Compound & Case & Method & Remark & Result \\
\hline
B diffusion along the coincidence interface of Rh(111) with N-terminated WC-type TaN(0001) & matched at 16:13 surface cells, rotated by 13.9°, TaN strained by 1.5% and 1.5% & r2SCAN & this method missed its lab check; an idealized interface & migration barrier of the interstitial B (along [-101]) 1.55 eV; migration barrier of the interstitial B (along [1-21]) 1.55 eV \\
B grain boundary diffusion along the Σ9 (114)[1$\bar{1}$0] symmetric tilt boundary in fcc Rh & - & r2SCAN & this method missed its lab check & migration barrier of the interstitial B (along [1-10]) 0.89 eV; migration barrier of the interstitial B (along [22-1]) 2.14 eV \\